First-principles data

Q: What does rev-vdW-DF2 give for hexagonal B$_2$NP (P$\bar{6}$m2, hexagonal)?
A: The average volume per atom is 12.3 Å³/atom.

Q: What does GFN1-xTB (tight binding) give for In4P3As (R3m) (-1% biaxial strain in the (0001) plane)?
A: The average volume per atom is 26.6 Å³/atom.

Q: What does DFT-PBE give for rhombohedral SiSn (R3m, rhombohedral) (-1.5% (0001) biaxial strain)?
A: The average volume per atom is 27.5 Å³/atom.

Q: What does PET-OMat-S (machine-learned potential) give for monoclinic AlN$_2$Sc (C2/m, monoclinic)?
A: The average volume per atom is 10.1 Å³/atom.